An H atom (neighbours In at 1.95 Å (which has 4 O), In at 2.03 Å (6 O); nearest O at 2.60 and 2.66 Å) at an O vacancy holding one H (charge 0; as H on metal; the missing O was bonded to 3 In and 1 Zn; nearest metals In at 1.8 Å, Zn at 2.1 Å, In at 2.2 Å, In at 2.4 Å and Ga at 3.3 Å) in amorphous In-Ga-Zn oxide (In:Ga:Zn = 2:1:1) was studied in HSE06 on r2SCAN geometries (remark: a learned potential made the glass; it may ionize in a larger cell; this form is never the stable one in HSE06), where its s-projected atomic spin population (PAW sphere) equals 0.056 electrons. An In atom (neighbours O at 1.98, 2.08, 2.10 and 2.10 Å; nearest metal Ga at 3.16 Å; 2.65 Å from the defect) at an O vacancy (charge +1; the missing O was bonded to 2 In and 2 Ga; nearest metals In at 2.0 Å, Ga at 2.1 Å, Ga at 2.3 Å, In at 2.6 Å and Zn at 2.9 Å) in amorphous InGaZnO4 was studied in HSE06 on r2SCAN geometries (remark: a learned potential made the glass; it may ionize in a larger cell; this form is never the stable one in HSE06), where its s-projected atomic spin population (PAW sphere) equals 0.007 electrons, its p-orbital spin population in the atom's PAW sphere equals 0.002 electrons and its on-site d spin population (PAW sphere) equals 0.001 electrons.